DFT results

With r2SCAN+D4, we obtain for SrCd2TeO6 (space group R-3, #148) a lowest optical phonon at the zone centre (negative if imaginary) of 80.68 cm⁻¹, a mean electronic relative permittivity of 3.908, a long-wavelength refractive index (mean over directions) of 1.977 and a birefringence (extraordinary less ordinary index) of -0.028.
Calculations on SnGeSi (space group Imm2, #44) with r²SCAN yield a lowest optical phonon at the zone centre (negative if imaginary) of 56.29 cm⁻¹.
Calculations on LaIrZn (space group P-6m2, #187) (under uniaxial strain of +2.4% in the [1-100] direction) with r²SCAN yield a lowest optical phonon at the zone centre (negative if imaginary) of 62.01 cm⁻¹.
With HSE, we obtain for Ca3CoC4 (space group C2/m, #12) a lowest optical phonon at the zone centre (negative if imaginary) of 91.13 cm⁻¹.
With SevenNet-l3i5 (machine-learned potential), we obtain for NiAl5 (space group I4/mcm, #140) a lowest optical phonon at the zone centre (negative if imaginary) of 105.3 cm⁻¹.
With GGA-PBEsol, we obtain for zinc-blende BeS (space group F-43m) (-1.5% biaxial strain in the (111) plane) a lowest optical phonon at the zone centre (negative if imaginary) of 585.2 cm⁻¹, a mean lattice thermal conductivity at 300 K of 208.6 W/(m K), a lattice thermal conductivity across the c axis at 300 K of 210.5 W/(m K), a lattice thermal conductivity along the c axis at 300 K of 204.7 W/(m K) and a mean lattice thermal conductivity at 300 K with a single isotope of each element of 236.0 W/(m K).
With SOGGA, we obtain for Mg2WCu3 (space group P4/mmm, #123) a lowest optical phonon at the zone centre (negative if imaginary) of 87.52 cm⁻¹.
With GGA-PBEsol, we obtain for Y2Si (space group R-3m) a lowest optical phonon at the zone centre (negative if imaginary) of 134.9 cm⁻¹.